Crystal  Symmetry  System  Method  μ(Au) [μB]
Ni  Fm-3m  foreign Au atom on the (111) crystal face, unreconstructed, with the A step (close-packed, with a square microfacet), on the vicinal (557) surface with terraces 12.0 Å wide, one Au per 7.3 Å of step, with Au as an adatom on the terrace, in an fcc hollow  DFT (PBEsol)  0.1